crystal; symmetry; theory; E_form [eV/atom]
trigonal LiAgPuF₆; P3̄1c; r2SCAN; -3.06